Calculated properties

- MgBr2(0001) deposited on InGaO3(10-10), coincidence cell 3: r²SCAN+rVV10 with HSE06 band edges hole barrier from the film into the substrate -0.837 eV, electron barrier from the substrate into the film 1.33 eV
- TaB2(10-11)/Y2O3(110): r²SCAN+rVV10 minimum distance across the interface d_min 1.46 Å, dipole potential step across the interface 2.26 eV
- Pnma BaI2(100) on Pm-3m SrTiO3(100): r²SCAN+rVV10 with HSE06 band edges hole barrier from the film into the substrate 1.92 eV, electron barrier from the substrate into the film 2.48 eV
- WN(0001) contact on CuGaS2(110): r²SCAN+rVV10 with HSE06 band edges (remark: this method failed a lab check: a barrier's change between two metals on one substrate) electron barrier height 0.506 eV, hole barrier height 1.68 eV